## Ga2In2S3Se in #8, 2D sheet, layer number N = 1
PBEsol+D3+SOC results
remark: doubtful
IP: 6.23 eV

## ScTaCo2Bi2 in Pmn21, (110) surface, 7.7 Å film
HSE06 results
IP: 4.06 eV

## YFBr2, neutral F vacancy in a sheet, 36-atom cell
HSE12s results
IP: 4.65 eV

## DyTaO4 in P2/c, (010) surface, 5.4 Å film
r2SCAN results
remark: not the ground state
IP: 6.08 eV